compound; case; method; remark; ΔE_seg for the most stable segregation site, bulk Mo substitutional reference (negative = attractive) [eV]
Rh at the Σ13 (510)[001] symmetric tilt grain boundary in bcc Mo; one solute atom per 0.76 nm²; r2SCAN; this method missed its lab check; -1.03